Simulation summary

With LAK ΔSCF on r2SCAN geometries, we obtain for the nearest metal to an H on metal at an O vacancy holding one H (charge -1; with two electrons trapped on metals) in a-In–Ga–Zn–O with cation ratio In:Ga:Zn = 3:2:1 (remark: not checked against measurements; a learned potential made the glass; most sites may ionize in a larger cell; some sites include a lasting rearrangement of the glass; most sites are probably less stable than at charge +1) a scatter (1σ) of the core-level Ga 2p binding-energy shift (over 15 sites where that is Ga) of 0.34 eV, a scatter (1σ) of the core-level In 3d binding-energy shift (over 12 sites where that is In) of 0.26 eV and a scatter (1σ) of the core-level Zn 2p binding-energy shift (over 4 sites where that is Zn) of 0.36 eV.
Calculations on perovskite-structured KNbO3 (film, (110) orientation, +2% biaxial strain, space group No. 8 (Cm), pseudocubic axes a ≤ b, monodomain, T = 0 K, strain clamped) with LDA (remark: the same calculation in r2SCAN+rVV10 missed its lab check; functionals disagree over twofold along one direction; functionals give different space groups; the cell is polar, so this may be a frozen ferroelectric's response; one mode may be slightly unstable) yield a mean static permittivity of 66.1, a static permittivity normal to the film of 90.9, a static permittivity along a of 85.7, a static permittivity along b of 85.7 and a static permittivity along c of 26.9.